Calculated properties

1. Fe2O3 (space group R-3c), (0001) surface, 6.6 Å film: WC (remark: doubtful: it includes the strain energy of another functional's geometry) E_surf 1.75 J/m^2 [experimental value: Fe2O3 (haematite, R-3c): mean surface energy 1.357 J/m² (surface free energy in vacuo)]
2. (110) cubic InZnLaMg surface (space group F4̄3m, No. 216), 5.1 Å thick film: PBEsol E_surf 0.92 J/m^2